crystal & system & method & remark & result \\
\hline
a Si dangling bond (backed by three Si) near the interface of HfO2/nitrided SiO2 on Si(001) & 1.1 Å into the Si from interface 1, the upper (001) face of Si against SiO2 & HSE06 & one site in one model & net spin moment of the cell at charge 0 1 μ_B; distance from the Si atom to its nearest bonded neighbour, Si, charge state 0 2.256 Å; IAO partial charge on Si (charge state 0) -0.07 e; maximum Hirshfeld spin moment on a single atom (Si), charge state 0 0.46 μ_B \\
O-vacancy defect with NH added, near the a-HfO$_2$/a-InGa$_3$Zn$_2$O$_8$ heterointerface & 0.7 Å into the amorphous InGa3Zn2O8 from interface 1 & HSE06 & one site in one model & net spin moment of the cell at charge +2 0.00 μ_B \\
In-on-Al substitutional defect near the amorphous Al$_2$O$_3$/amorphous InGaZnO$_4$ heterointerface & 0.2 Å into the amorphous InGaZnO4 from interface 1, at a site bonded to 5 O & HSE06 & one site in one model & net spin moment of the cell at charge 0 0.00 μ_B; d$_{min}$ of the In atom (bond to O, q = 0) 1.992 Å; IAO partial charge on In (charge state 0) 1.26 e \\
O vacancy near the interface of monoclinic HfO$_2$(001) on amorphous SiO$_2$ & 1.7 Å into the monoclinic HfO2 from interface 2, at a site bonded to 3 Hf & HSE06 & one site in one model & net spin moment of the cell at charge -1 1 μ_B; shortest Hf-Hf distance across the vacancy in charge state -1 3.28 Å; maximum Hirshfeld spin moment on a single atom (Hf), charge state -1 0.25 μ_B \\